CaMg6ZnO8 (P4/mmm), neutral Mg monovacancy (VMg) (site 1 of 3), 32-atom cell, from the pure elements | SCAN (remark: doubtful: it includes the strain energy of another functional's geometry) | defect formation enthalpy ΔHf: 9.20 eV
Mg2Nb2O7 (P-1), neutral interstitial Nb (Nb_{i}), 44-atom cell, from the pure elements | DFT (PBEsol) | defect formation enthalpy ΔHf: 1.72 eV
NbSnS2Se2 (P-3m1), neutral interstitial S (S_{i}), 24-atom cell, from the pure elements | DFT (LDA) (remark: doubtful: it includes the strain energy of another functional's geometry) | defect formation enthalpy ΔHf: 0.56 eV
LaY3O6 (R3), neutral Li in an interstitial position (Li_{i}), 30-atom cell, from the pure elements | hybrid DFT (HSE06) (remark: doubtful: it includes the strain energy of another functional's geometry) | defect formation enthalpy ΔHf: 1.77 eV
Au4CuSn3 (P-6m2), neutral Cu-on-Sn antisite (CuSn) (site 2 of 2), 32-atom cell, from the pure elements | DFT (r2SCAN) (remark: doubtful) | defect formation enthalpy ΔHf: 0.78 eV
Li2SrSnSe4 (I-42m), neutral interstitial Li (Li_{i}), 32-atom cell, from the pure elements | DFT (r2SCAN) | defect formation enthalpy ΔHf: 0.20 eV
CsH6AsC2Se2 (C2/c), neutral Cs monovacancy (VCs), 48-atom cell, from the pure elements | PET-OMat-S (machine-learned potential) | defect formation enthalpy ΔHf: 2.89 eV
SrNi2Al9 (P6/mmm), neutral Al monovacancy (VAl) (2-fold site), 24-atom cell, from the pure elements | DFT (r2SCAN) | defect formation enthalpy ΔHf: 0.88 eV
HfTa5W6 (C2/m), neutral Ta vacancy (site 2 of 3), 24-atom cell, from the pure elements | DFT (r2SCAN) | defect formation enthalpy ΔHf: 4.96 eV
InSiS3, neutral In monovacancy (VIn) in a sheet, 30-atom cell, from the pure elements | LAK (remark: doubtful: it includes the strain energy of another functional's geometry) | defect formation enthalpy ΔHf: 2.29 eV
Mn3AlB4 (Pmmm), neutral Al monovacancy (VAl), 32-atom cell, from the pure elements | hybrid DFT (HSE06) (remark: doubtful: it includes the strain energy of another functional's geometry) | defect formation enthalpy ΔHf: 1.57 eV
B2PSb (R3m), neutral Sb vacancy (site 1 of 2), 32-atom cell, from the pure elements | DFT (r2SCAN) | defect formation enthalpy ΔHf: 4.08 eV
CrPd12Bi3 (P4/mmm), neutral Pd monovacancy (VPd) (site 1 of 5), 32-atom cell, from the pure elements | DFT (PBEsol) | defect formation enthalpy ΔHf: 1.85 eV
VPt12Au3 (P4/mmm), neutral O in an interstitial position (O_{i}), 32-atom cell, from the pure elements | hybrid DFT (HSE06) (remark: doubtful: it includes the strain energy of another functional's geometry) | defect formation enthalpy ΔHf: 3.29 eV
BaPtPdIn2 (P4/nmm), neutral Pd monovacancy (VPd), 30-atom cell, from the pure elements | DFT (r2SCAN) | defect formation enthalpy ΔHf: 1.04 eV
VW2MoSi8 (P4/mmm), neutral W-on-vanadium antisite (W_{V}), 48-atom cell, from the pure elements | DFT (r2SCAN) | defect formation enthalpy ΔHf: 0.25 eV